First-principles data

Compound & Symmetry & System & Functional & Remark & Result \\
\hline
amorphous In-Ga-O with In:Ga = 1:2 & - & O atom (bonded to 1 In and 2 Ga; 3.48 Å from the defect) at interstitial H (charge +1; as a hydroxyl; nearest metals Ga at 2.5 Å, Ga at 2.7 Å, Ga at 2.7 Å, In at 2.7 Å and Ga at 3.3 Å) & HSE06 on r2SCAN geometries & such values missed their lab check; a learned potential made the glass & NQCC C_Q for ¹⁷O 5.43 MHz \\
hydroxylated monoclinic ZrO2(-111), with 4.5 bridging OH per nm² & - & surface Zr atom (bonded to 6 O, and to C of the adsorbate; 1.6 Å below the adsorbate-free surface's top heavy atom) beside intact adsorbed CO, coverage 0.75 per nm² & HSE06 ΔSCF on r2SCAN+rVV10 geometries & its lab check passed, but had no case like this; less sure for a transition metal in a compound & Zr 3d5/2 binding energy shift relative to the substrate peak -0.23 eV \\
bare alpha-Al$_{2}$O$_{3}$ (0001) & - & surface O atom (bonded to 3 Al, and to Si of the adsorbate; 0.1 Å below the adsorbate-free surface's top heavy atom; one of 2 alike) beside the adsorbed product of the step SiH3* → SiH2* + H* (earlier: SiH3(NiPr2) dissociates at its bond to NiPr2), adsorption density 0.73 nm⁻² & r2SCAN+rVV10 & the product may have lower forms & shortest O–Al bond 1.79 angstrom; d$_{max}$(O–Al) 1.99 angstrom; O–Si bond length to the adsorbate 1.90 angstrom \\
monoclinic HfO$_{2}$ & - & indium–niobium defect pair (InHf–NbHf), charge +1, spin 1/2, about C1 symmetry, nucleus: O with 3 Hf at 2.04 to 2.15 Å, 2.73 Å from the atom with the most spin & HSE06 & - & ¹⁷O HFC principal value A$_{ii}$ (lowest in magnitude) 0.13 MHz; ¹⁷O A-tensor eigenvalue of intermediate magnitude 0.53 MHz; largest-magnitude principal value of the ¹⁷O hyperfine tensor -30.2 MHz; core-polarisation term of the isotropic ¹⁷O HFCC 8.53 MHz \\
Al$_{2}$O$_{3}$/Al$_{0.25}$Ga$_{0.75}$N(0001) interface with a nearby oxygen vacancy & - & Al$_{2}$O$_{3}$/Al$_{0.25}$Ga$_{0.75}$N interface #1 (Ga-polar, (0001)), 3.1 Å on the amorphous Al$_{2}$O$_{3}$ side, bonded to 3 Al & HSE06 & one site in one model; a metastable level; not converged with the cell's size; a lower structure may be missing; this method missed its lab check & energy of the +2/+1 transition level relative to the valence-band edge of Al$_{0.25}$Ga$_{0.75}$N 3.39 eV; conduction band minimum of Al$_{0.25}$Ga$_{0.75}$N minus the (+2/+1) charge transition level 0.33 eV; +2/+1 CTL referenced to the VBM of amorphous Al$_{2}$O$_{3}$ 3.86 eV; E$_{C}$ − E$_{t}$ (+2/+1, a-Al$_{2}$O$_{3}$) 1.58 eV \\
GaN (10$\bar{1}$0) slab with every top Ga bonded to one NH$_{2}$ and every top N to one H, after swapping 1.0 NH$_{2}$/nm² for Cl & - & reaction NH2(surface) + HCl(g) → Cl(surface) + NH3(g), 0.99 nm² surface cell & rev-vdW-DF2//r2SCAN+rVV10 & not checked against measurements & coverage-averaged reaction energy, 0 → this coverage -1.09 eV \\
IrSi & Pnma & vacancy-mediated titanium diffusion, Ir-substitutional, in a pair with V_Ir, axes chosen so that c > a > b & RPBE on r2SCAN geometries & not checked against measurements; an upper bound; activation energies built on it missed their lab check & diffusion barrier along [010] 2.95 eV; upper limit of the migration energy within the (001) plane 3.15 eV; upper bound on the 3D migration barrier 3.41 eV; E$_{saddle}$,max (solute hops) − E$_{min}$ (solute–vacancy pair) 2.63 eV \\
reaction Rh(EtCp)(cod)* → Rh(cod)* + (EtCp)* on Rh(111) precovered with 7.6 O per nm² & - & 1.57 nm² cell, cod: 1,5-cyclooctadiene & RPBE//rev-vdW-DF2 & includes a transfer of charge that depends on the cell, and is probably overstated; the layer has a lower arrangement that the search missed; the layer rearranges into a higher form than its reference, and a lower one may exist; the search may have missed a lower arrangement of the layer; the saddle is mainly another motion than the bond's breaking; the reactant is unbound in this method, so this means little & forward activation barrier from the adsorbed reactant 2.00 eV \\